the Sn2W(0001) surface [P6222] (thickness t = 15.0 Å) was studied in r²SCAN, where its WF equals 4.15 eV.

Within DFT-LDA, the (100) surface of D022 TaPd3 [I4/mmm] (5.9 Å film) is found to have a WF of 4.94 eV.